Computed values

| Formula | Space group | Case | Functional | Remark | Result |
|---|---|---|---|---|---|
| Ru-Ir-Pd compound RuIrPd | P3m1 | (11-20)-oriented surface, 6.8 Å thick | DFT-r2SCAN | - | work function 4.6 eV |
| Ba9SrCa2 | P4/mmm | neutral Sr-on-Ba antisite (site 2 of 4), 24-atom cell | DFT-PBEsol | - | density of states within about 0.4 eV of the Fermi level 1.384 states/eV per atom |
| tantalum titanium carbide TaTi3C4 | Pm-3m | neutral interstitial C, 32-atom cell, chemical potentials of the pure elements | PET-MAD-S 1.6 (machine-learned potential) | - | defect formation energy 3.4 eV |
| MgAg2GeSe4 | I-4 | - | DFT (LDA) | - | calculated widest gap near the Fermi level 0.369 eV; calculated gap between filled and empty levels 0.369 eV |
| WAlO4 | C2/m | Fe substituting for Al, 1 in 8 | DFT-r2SCAN | doubtful: the cells may differ in a second way, such as a distortion that only some of them made, so their differences needn't come from the stated change | calculated widest gap near the Fermi level 0.667 eV; calculated gap between filled and empty levels 0.400 eV |
| scandium titanium tin nitride Sc2TiSnN | P4/mmm | - | PBEsol+DMFT | - | largest lasting moment of a d shell in the paramagnet 0.510 μB; largest instantaneous moment of a d shell 1.642 μB |
| La-Y-Ag-Zn compound LaYAgZn | F-43m | Au replacing Ag, 1 out of 8 | BEEF-vdW | doubtful: it includes the strain energy of another functional's geometry | substitution energy -1.0 eV |
| Sc-Zr-Zn compound ScZr2Zn5 | I4/mmm | (100)-oriented surface, 11.1 Å thick | PET-MAD-S 1.6 (machine-learned potential) | - | surface energy 1.6 J/m² |
| titanium tantalum nitride Ti5TaN6 | C2/m | (010)-oriented surface, 13.5 Å thick | vdW-DF-cx | doubtful: it includes the strain energy of another functional's geometry | surface energy 3.1 J/m² |
| PbO | P63mc | - | r2SCAN+rVV10 | - | mean electron mass 0.53 electron masses |
| Ca-Zn-Ga compound CaZnGa3 | I-4m2 | (100)-oriented surface, 4.2 Å thick | DFT-PBEsol | - | surface energy 1.0 J/m² |
| Ga3AlSb4 | P-4m2 | neutral Sb vacancy (next to 2 Al and 2 Ga), 32-atom cell | DFT-r2SCAN | - | mean outward shift of the defect site's first shell of neighbours -0.266 Å; largest shift of a host atom 0.433 Å |
| zirconium titanium niobium nitride ZrTi4NbN6 | P2/m | neutral N vacancy (site 2 of 4), 24-atom cell, chemical potentials of the pure elements | DFT-r2SCAN | doubtful | defect formation energy 2.6 eV |
| Ba2PbSc4O9 | R-3m | - | DFT (LDA) | doubtful: it includes the strain energy of another functional's geometry | energy of mixing from Ba3Sc4O9 and Pb3Sc4O9 in the R-3m structure 25.00 meV/atom |
| magnesium copper indium sulfide MgCu2In2S5 | Cm | - | DFT-r2SCAN | - | mean electron mass 0.14 electron masses |
| Sn6SiGe3 | Imm2 | - | optB86b-vdW | doubtful: it includes the strain energy of another functional's geometry | energy of mixing from Sn3Si2 and Sn3Ge2 in the Imma structure 4.146 meV/atom |
| barium silver antimonide BaAgSb | P-6m2 | Bi replacing Sb (site 2 of 2), 1 out of 12 | DFT-r2SCAN | - | substitution energy 0.4 eV |
| AlB2-type VB2 | P6/mmm | S replacing B, 1 out of 16 | GAM | - | substitution energy 6.9 eV |
| Sn2STe | Pmc21 | (010)-oriented surface, 13.8 Å thick | DFT-HSE06 | - | mean distance to the nearest neighbour 2.693 Å; distance between the film's outermost nuclei 12.37 Å; shortest distance between two atoms 2.541 Å |
| CaTaIr | P4/nmm | - | DFT-PBEsol | - | density of states within about 0.2 eV of the Fermi level 0.659 states/eV per atom |
| V2Mo13 | P-1 | (001) surface, 12.7 Å film | r2SCAN+SOC | - | work function 3.7 eV |
| V-Pd-Au compound VPd5Au2 | I4/mmm | - | DFT-r2SCAN | doubtful: it includes the strain energy of another functional's geometry | energy of formation -0.2 eV per atom |
| Ir-Co compound Ir7Co | Fm-3m | Pd replacing Co, 1 out of 4 | DFT-HSE06 | - | substitution energy 1.5 eV |
| NiC2N2S2 | C2/m | neutral N-on-S antisite, cell size N_atoms = 42 | vdW-DF | - | net spin moment of the cell 11 μB; largest spin moment on one atom 1.338 μB |
| Co-Ni compound Co3Ni8 | C2/m | - | PET-OMat-S (machine-learned potential) | - | volume 11 Å³ per atom |
| Hf-Ir-Rh compound Hf6Ir5Rh | P-1 | - | DFT-HSE06 | - | density of states within about 0.4 eV of the Fermi level 0.354 states/eV per atom |
| Mg-Zr-Rh compound Mg2ZrRh | P4mm | - | DFT-r2SCAN | - | volume 19 Å³ per atom |
| hafnium zirconium tin sulfide HfZrSn2S8 | I-4m2 | - | DFT (LDA) | doubtful | mean electron mass 0.16 electron masses |
| Mg-Au compound MgAu6 | P4/mmm | neutral Au vacancy (12-fold site), cell size N_atoms = 28 | vdW-DF-cx | - | density of states within about 0.4 eV of the Fermi level 0.278 states/eV per atom |
| Nb3Mo5CN7 | Pm | - | mBEEF | - | density of states within about 0.4 eV of the Fermi level 0.287 states/eV per atom |
| InGa3Te2Se2 | Cm | two-dimensional crystal, 1 monolayer | rev-vdW-DF2 | doubtful | ionization potential 5.4 eV |
| Os2B3 | P63/mmc | - | DFT-r2SCAN | - | volume 10 Å³ per atom |